DFT results

Within PBE, Ge incorporated on the Al sublattice in a sheet of AlPN₂ (25% Ge doping) is found to have a geometric thickness (center to center of the outermost atoms) of 3.724 Å, an average distance from the impurity site to the 3 nearest atoms of 1.915 Å and an areal strain based on area per atom of 1.893 %.
Within PBE, a (101) film of TiH₂ (titanium hydride) (ca. 8 Å thick, outermost hydrogen exchanged for fluorine) is found to have a geometric thickness (center to center of the outermost atoms) of 7.477 Å and a first-neighbor distance from a substitutional site to the film's host atoms of 2.136 Å.
A neutral Bi-on-Te antisite (next to 3 Bi) in a sheet of GeBiSbTe₄ (periodic cell with 28 atoms) was studied in PBEsol, where its geometric thickness (center to center of the outermost atoms) equals 11.24 Å, its mean outward NN displacement Δr around the defect equals -0.103 Å and its maximum host-atom displacement equals 0.114 Å.
A neutral Se vacancy (6-fold site) in a sheet of GeSb2Se2Te2 (28-atom cell) was studied in PBE, where its geometric thickness (center to center of the outermost atoms) equals 10.91 Å, its mean outward NN displacement Δr around the defect equals -0.014 Å and its maximum host-atom displacement equals 0.162 Å.
Within PBE, a neutral Sb vacancy (next to 6 Se) in a sheet of Sb2Se2Te (under -1.5% of biaxial strain in its plane, 35-atom cell) is found to have a geometric thickness (center to center of the outermost atoms) of 7.137 Å, a mean outward NN displacement Δr around the defect of 0.089 Å and a maximum host-atom displacement of 0.150 Å.
Within r2SCAN+D3(BJ), a sheet of β-H₂CdO₂ (N = 4 layers) is found to have a geometric thickness (center to center of the outermost atoms) of 17.94 Å and a mean layer spacing of 4.597 Å.
Within PBEsol, a neutral vacancy on the Ca sublattice in a sheet of Ca₂CuO₂Br₂ (periodic cell with 28 atoms) is found to have a geometric thickness (center to center of the outermost atoms) of 5.770 Å, a mean outward NN displacement Δr around the defect of 0.191 Å and a maximum host-atom displacement of 0.222 Å.
A neutral S-on-Se antisite in a sheet of In2SeS (36-atom cell) was studied in PBEsol, where its geometric thickness (center to center of the outermost atoms) equals 5.278 Å, its mean outward NN displacement Δr around the defect equals -0.021 Å and its maximum host-atom displacement equals 0.030 Å.
Within r²SCAN, a neutral vacancy on the Se sublattice (next to 3 Bi and 3 Sb) in a sheet of BiSbSe₃ (periodic cell with 35 atoms) is found to have a geometric thickness (center to center of the outermost atoms) of 7.274 Å, a mean outward NN displacement Δr around the defect of -0.060 Å and a maximum host-atom displacement of 0.458 Å.
Within PBEsol, a neutral Pd-on-S antisite (next to 1 Pd and 2 Pt) in a sheet of platinum palladium sulfide (PtPdS₄) (periodic cell with 36 atoms) is found to have a geometric thickness (center to center of the outermost atoms) of 2.742 Å, a mean outward NN displacement Δr around the defect of 0.016 Å and a maximum host-atom displacement of 0.047 Å.
A (11-20) film of CsBiF₆ (cesium hexafluorobismuthate) (ca. 8 Å thick, outermost fluorine exchanged for hydrogen) was studied in PBEsol, where its geometric thickness (center to center of the outermost atoms) equals 7.845 Å and its first-neighbor distance from a substitutional site to the film's host atoms equals 1.773 Å.
A neutral vacancy on the Te sublattice in a sheet of CuTe (copper monotelluride) (periodic cell with 32 atoms) was studied in PBEsol, where its geometric thickness (center to center of the outermost atoms) equals 4.139 Å, its mean outward NN displacement Δr around the defect equals 0.107 Å and its maximum host-atom displacement equals 0.926 Å.
Within PBE, a neutral Ga vacancy in a sheet of InGaSe2 (32-atom cell) is found to have a geometric thickness (center to center of the outermost atoms) of 5.244 Å, a mean outward NN displacement Δr around the defect of -0.612 Å and a maximum host-atom displacement of 1.207 Å.
A neutral Se-on-Ge antisite (site 1 of 2) in a sheet of GeAsSe (periodic cell with 24 atoms) was studied in PBE, where its geometric thickness (center to center of the outermost atoms) equals 3.804 Å, its mean outward NN displacement Δr around the defect equals 0.008 Å and its maximum host-atom displacement equals 0.648 Å.
Within PBEsol, a neutral Zr vacancy in a sheet of ZrS2 (36-atom cell) is found to have a geometric thickness (center to center of the outermost atoms) of 3.096 Å, a mean outward NN displacement Δr around the defect of -0.327 Å and a maximum host-atom displacement of 1.960 Å.
Cl incorporated on the Se sublattice (site 3 of 3) in a sheet of tantalum palladium selenide (Ta₂PdSe₆) (5.56% Cl doping) was studied in PBEsol, where its geometric thickness (center to center of the outermost atoms) equals 3.930 Å, its average distance from the impurity site to the 3 nearest atoms equals 2.636 Å and its areal strain based on area per atom equals -0.345 %.
Cl incorporated on the S sublattice in a sheet of MoS₂ (molybdenum disulfide) (12.5% Cl doping) was studied in r²SCAN, where its geometric thickness (center to center of the outermost atoms) equals 3.250 Å, its average distance from the impurity site to the 3 nearest atoms equals 2.545 Å and its areal strain based on area per atom equals 1.581 %.
A neutral vacancy on the Ga sublattice (next to 1 Ga and 3 Te) in a sheet of Ga₂TeSe (periodic cell with 36 atoms) was studied in PBEsol, where its geometric thickness (center to center of the outermost atoms) equals 4.949 Å, its mean outward NN displacement Δr around the defect equals -0.117 Å and its maximum host-atom displacement equals 0.473 Å.
Within PBE, vanadium incorporated on the Mo sublattice in a sheet of tungsten molybdenum sulfide (WMoS₄) (in-plane strain ε_xx = ε_yy = +2%, 25% V) is found to have a geometric thickness (center to center of the outermost atoms) of 3.086 Å, an average distance from the impurity site to the 6 nearest atoms of 2.390 Å and an areal strain based on area per atom of 0.000 %.
A neutral vacancy on the Zr sublattice in a sheet of HfZrS₃Te (periodic cell with 36 atoms) was studied in r²SCAN, where its geometric thickness (center to center of the outermost atoms) equals 3.648 Å, its mean outward NN displacement Δr around the defect equals 0.151 Å and its maximum host-atom displacement equals 0.457 Å.
Within PBEsol, Cl incorporated on the S sublattice in a sheet of SnSSe (14.3% Cl doping) is found to have a geometric thickness (center to center of the outermost atoms) of 3.192 Å, an average distance from the impurity site to the 3 nearest atoms of 2.797 Å and an areal strain based on area per atom of 1.162 %.
Within r2SCAN+rVV10, a sheet of H2FeO2 (space group P-3m1) (1 layer) is found to have a geometric thickness (center to center of the outermost atoms) of 3.985 Å and a unit-cell edge length a of 3.211 Å.
Within PBEsol, a (100) film of BaHCl (about 9 Å thick, with Sr for the outermost Ba) is found to have a geometric thickness (center to center of the outermost atoms) of 6.503 Å and a first-neighbor distance from a substitutional site to the film's host atoms of 2.357 Å.
A neutral vacancy on the Cl sublattice in a sheet of LuInAsCl (periodic cell with 36 atoms) was studied in PBEsol, where its geometric thickness (center to center of the outermost atoms) equals 4.918 Å, its mean outward NN displacement Δr around the defect equals 0.023 Å and its maximum host-atom displacement equals 0.023 Å.
A neutral S vacancy (next to 1 Ta and 2 W) in a sheet of TaWMoS6 (27-atom cell) was studied in PBEsol, where its geometric thickness (center to center of the outermost atoms) equals 3.123 Å, its mean outward NN displacement Δr around the defect equals 0.000 Å and its maximum host-atom displacement equals 0.070 Å.
P substituting for S in a sheet of InS (5.56% P) was studied in r²SCAN, where its geometric thickness (center to center of the outermost atoms) equals 5.150 Å, its average distance from the impurity site to the 3 nearest atoms equals 2.505 Å and its areal strain based on area per atom equals 1.065 %.
Within PBE, a neutral In-on-Te antisite (next to 2 Bi and 1 In) in a sheet of BiIn₂SbTe₆ (periodic cell with 20 atoms) is found to have a geometric thickness (center to center of the outermost atoms) of 8.270 Å, a mean outward NN displacement Δr around the defect of 0.068 Å and a maximum host-atom displacement of 0.535 Å.
A neutral W vacancy (next to 5 S and 1 Se) in a sheet of W3S5Se (27-atom cell) was studied in PBEsol, where its geometric thickness (center to center of the outermost atoms) equals 3.405 Å, its mean outward NN displacement Δr around the defect equals -0.021 Å and its maximum host-atom displacement equals 0.373 Å.
A neutral Sb-on-Te antisite (next to 3 Bi and 3 Sb) in a sheet of BiSbTe₃ (periodic cell with 20 atoms) was studied in PBEsol, where its geometric thickness (center to center of the outermost atoms) equals 7.426 Å, its mean outward NN displacement Δr around the defect equals -0.061 Å and its maximum host-atom displacement equals 0.167 Å.
Within PBE+D3(BJ), a sheet of CNH₆F (space group R3m) (N = 2 layers) is found to have a geometric thickness (center to center of the outermost atoms) of 6.706 Å and a mean layer spacing of 4.433 Å.
A neutral Te vacancy (site 1 of 4) in a sheet of Sb3GaSe2Te4 (20-atom cell) was studied in PBE, where its geometric thickness (center to center of the outermost atoms) equals 7.436 Å, its mean outward NN displacement Δr around the defect equals 0.227 Å and its maximum host-atom displacement equals 0.462 Å.
P incorporated on the S sublattice (site 2 of 3) in a sheet of Mo₂S₃Se (16.7% P doping) was studied in r²SCAN, where its geometric thickness (center to center of the outermost atoms) equals 3.245 Å, its average distance from the impurity site to the 3 nearest atoms equals 2.392 Å and its areal strain based on area per atom equals 2.137 %.